Calculated properties

Within r2SCAN+rVV10, the tetragonal polymorph of HfO2 (P42/nmc) with 6.25% of its cation sites taken by Mg and 6.25% by Mo (stress-free, Hf28Mg2Mo2O64 SQS supercell, one configuration) (remark: the tetragonal cell is distorted, and is tetragonal only on average) is found to have a mean net Bader charge of Mg of 1.78 e, a mean net Bader charge of Hf of 2.73 e, a mean net Bader charge of Mo of 2.83 e and a mean net Bader charge of O of -1.34 e.